Simulation summary

Li4BaSrO4 (space group C2/m) by RPA@r2SCAN (remark: doubtful: it includes the strain energy of another functional's geometry) => mixing energy relative to Li$_2$SrO$_2$ and Li$_2$BaO$_2$ in the P-3m1 structure 11.60 meV atom⁻¹